Task: estimate the r²SCAN with HSE06 band edges result for a substitutional lithium impurity at the calcium site in Ca₃AlP₃ [Pnma] (site 4c at 0.27 0.25 0.29).
Answer: ZPL energy for electron capture by the 0 charge state 1.20 eV, relaxation energy for electron capture in charge state 0 0.30 eV, avg. phonon energy (e⁻ capture at q = 0) 34 meV, lower bound on the Huang–Rhys factor S for electron capture in charge state 0 9.0, classical NMP barrier (e⁻ capture, initial charge state 0) 0.67 eV and emission peak energy for radiative electron capture in charge state 0 0.90 eV

Q: What does HSE06 give for Zn on Cu's site in Cu2MgSiSe3S [Cm] (remark: further charges may be stable)?
A: The ε(0/+) − E_v is 2.19 eV and the E_c − ε(0/+) is 0.03 eV.

Q: What does r²SCAN+U give for a neutral O vacancy in Sr3InCrO6 [R-3c] (O-rich)?
A: The defect formation enthalpy ΔH_f is 5.28 eV.

Task: estimate the HSE06 result for the (100) surface of Ag₂MgGeO₄ [I4̄] (outermost layer O, subsurface O and Ag₂MgGe, from the bulk band edges).
Answer: IP 7.54 eV